## Ta2Al3 (C2/m, monoclinic)
optB88-vdW results
near-Fermi-level density of states (DOS, window half-width ≈ 0.2 eV): 0.441 states/eV per atom

## Mo3TaC2N2 (R-3m, rhombohedral)
BEEF-vdW results
near-Fermi-level density of states (DOS, window half-width ≈ 0.2 eV): 0.561 states/eV per atom